Computed values

MACE-MPA-0 (machine-learned potential) run on Ba2SnTe3 (#2), Te-site P (P(Te)) (5-fold site), on 1 of 18 sublattice sites finished: ΔE_sub = 1.3 eV